Bi2SSe2, V_Se⁰ (6-fold site) in a sheet, 35-atom supercell, elemental reference states / HSE06 hybrid DFT / E_f 2.00 eV
ordered ScSe0.8S0.2 (I4/m, #87), Sc_Se⁰, 30-atom supercell, elemental reference states / PET-MAD-S 1.6 (machine-learned potential) / E_f 6.17 eV
Ga4NP2Sb (Pmm2, #25), V_Ga⁰ (next to 2 N), 32-atom supercell, elemental reference states / DFT (PBEsol) / E_f -0.05 eV
CsCuF3 (I4/mcm, #140), V_F⁰ (6-fold site), 30-atom supercell, elemental reference states / DFT (PBEsol) / E_f 2.98 eV
PbS4Tl2Zr (C2/c, #15), H_i⁰, 32-atom supercell, elemental reference states / r2SCAN+rVV10 (remark: doubtful: it includes the strain energy of another functional's geometry) / E_f 1.68 eV
CrF5Rb2 (P4/mmm, #123), F_i⁰, 32-atom supercell, elemental reference states / r2SCAN+rVV10 / E_f -0.86 eV
Cd2K2STe2 (C2/m, #12), V_Te⁰, 28-atom supercell, elemental reference states / HSE06 hybrid DFT / E_f 2.49 eV
MnNiSTe (R3m), neutral Mn-on-Te antisite, 28-atom cell, from the pure elements / r2SCAN meta-GGA (remark: doubtful: it includes the strain energy of another functional's geometry) / E_f 1.38 eV
CdCu2GeS2Te2 (Fmm2, #42), S_i⁰, 32-atom supercell, elemental reference states / r2SCAN meta-GGA / E_f 1.24 eV
Br4Cl2NiRb2 (I4/mmm, #139), Rb_i⁰, 36-atom supercell, elemental reference states / DFT (PBEsol) / E_f -1.93 eV
AgAu4Ni (P4/mmm, #123), V_Au⁰ (next to 4 Ag and 8 Au), 24-atom supercell, elemental reference states / WC (remark: doubtful: it includes the strain energy of another functional's geometry) / E_f 1.21 eV
BaTi2Nb2O6 (P4/mmm), neutral Nb vacancy, 33-atom cell, from the pure elements / MACE-MPA-0+D3(BJ) (machine-learned potential) / E_f 1.85 eV
As2C2HfTa3 (P3m1, #156), V_C⁰ (next to 3 Hf and 3 Ta), 32-atom supercell, elemental reference states / HSE06 hybrid DFT (remark: doubtful: it includes the strain energy of another functional's geometry) / E_f 2.88 eV
Ag6Pt7 (R-3m, #166), V_Ag⁰ (16-fold site), Ag-rich environment, 52 atoms per supercell / DFT (PBEsol) / E_f 1.08 eV
AgAl4Pd3Y2 (P-4m2, #115), V_Pd⁰ (4-fold site), 30-atom supercell, elemental reference states / HSE06 hybrid DFT (remark: doubtful: it includes the strain energy of another functional's geometry) / E_f 2.60 eV
Hg3Se2Te3Zn2 (Cm, #8), V_Zn⁰ (next to 2 Se and 2 Te), 30-atom supercell, elemental reference states / r2SCAN+rVV10+SOC (remark: doubtful: it includes the strain energy of another functional's geometry) / E_f 1.97 eV